r2SCAN run on Eu2H3I (P-3m1) finished: number of electrons in occupied 5p states per I atom = 5.2, occupied I 5p band centre relative to the VBM = -5.43 eV
r2SCAN run on LaCu4Al (Cmmm) finished: number of electrons in occupied 3p states per Al atom = 2.7, centre of gravity of the occupied Al 3p states with respect to the Fermi energy = -3.03 eV
r2SCAN+rVV10 run on Cs3BaHg2Cl9 (P-3m1) finished: number of electrons in occupied 5p states per Cs atom = 6.0, occupied Cs 5p band centre relative to the VBM = -6.68 eV, number of electrons in occupied 5p states per Ba atom = 6.0, occupied Ba 5p band centre relative to the VBM = -10.89 eV, number of electrons in occupied 5d states per Hg atom = 10, occupied Hg 5d band centre relative to the VBM = -5.33 eV
r2SCAN run on Ba3InRhO6 (R-3c) finished: number of electrons in occupied 5p states per Ba atom = 5.8, occupied Ba 5p band centre relative to the VBM = -11.83 eV, number of electrons in occupied 5s states per In atom = 0.6, occupied In 5s band centre relative to the VBM = -5.52 eV, number of electrons in occupied 5p states per In atom = 0.8, occupied In 5p band centre relative to the VBM = -3.64 eV
r2SCAN run on YPdAl3 (Pnma) finished: number of electrons in occupied 4d states per Y atom = 2.2, centre of gravity of the occupied Y 4d states with respect to the Fermi energy = -1.92 eV, number of electrons in occupied 4d states per Pd atom = 9.3, centre of gravity of the occupied Pd 4d states with respect to the Fermi energy = -4.44 eV, number of electrons in occupied 3p states per Al atom = 2.2, centre of gravity of the occupied Al 3p states with respect to the Fermi energy = -3.16 eV
r2SCAN run on Ca3AgGa3Sn2 (P-62m) finished: number of electrons in occupied 5s states per Sn atom = 1.5, centre of gravity of the occupied Sn 5s states with respect to the Fermi energy = -7.38 eV, number of electrons in occupied 5p states per Sn atom = 3.4, centre of gravity of the occupied Sn 5p states with respect to the Fermi energy = -2.18 eV
r2SCAN+U run on Rb2BaPu3O12 (P-1) finished: number of electrons in occupied 4p states per Rb atom = 6.0, occupied Rb 4p band centre relative to the VBM = -9.26 eV, number of electrons in occupied 5p states per Ba atom = 5.9, occupied Ba 5p band centre relative to the VBM = -10.91 eV, number of electrons in occupied 6d states per Pu atom = 1.6, occupied Pu 6d band centre relative to the VBM = -3.53 eV
r2SCAN run on ScZn2Al2 (I4/mmm) finished: number of electrons in occupied 3d states per Sc atom = 2.0, centre of gravity of the occupied Sc 3d states with respect to the Fermi energy = -1.75 eV, number of electrons in occupied 3d states per Zn atom = 9.9, centre of gravity of the occupied Zn 3d states with respect to the Fermi energy = -7.91 eV, number of electrons in occupied 3p states per Al atom = 2.8, centre of gravity of the occupied Al 3p states with respect to the Fermi energy = -3.72 eV
r2SCAN+rVV10 run on Ta6O13(TeO3)2 (P6_3/m) finished: number of electrons in occupied 2p states per O atom = 4.9, occupied O 2p band centre relative to the VBM = -2.64 eV
r2SCAN run on Ti6In2Ge (P-62m) finished: number of electrons in occupied 3d states per Ti atom = 2.9, centre of gravity of the occupied Ti 3d states with respect to the Fermi energy = -1.29 eV, number of electrons in occupied 5s states per In atom = 1.2, centre of gravity of the occupied In 5s states with respect to the Fermi energy = -6.07 eV, number of electrons in occupied 5p states per In atom = 2.7, centre of gravity of the occupied In 5p states with respect to the Fermi energy = -2.33 eV
r2SCAN run on Fr3EuF6 (R-3m) finished: number of electrons in occupied 5d states per Eu atom = 1.0, occupied Eu 5d band centre relative to the VBM = -3.21 eV, number of electrons in occupied 4f states per Eu atom = 6.1, occupied Eu 4f band centre relative to the VBM = -0.61 eV, number of electrons in occupied 2p states per F atom = 5.7, occupied F 2p band centre relative to the VBM = -2.51 eV
r2SCAN run on Ba3La2Ti2Nb2O15 (P-3m1) finished: number of electrons in occupied 5p states per Ba atom = 5.9, occupied Ba 5p band centre relative to the VBM = -10.24 eV, number of electrons in occupied 5d states per La atom = 1.1, occupied La 5d band centre relative to the VBM = -2.61 eV, number of electrons in occupied 4f states per La atom = 0.2, occupied La 4f band centre relative to the VBM = -1.61 eV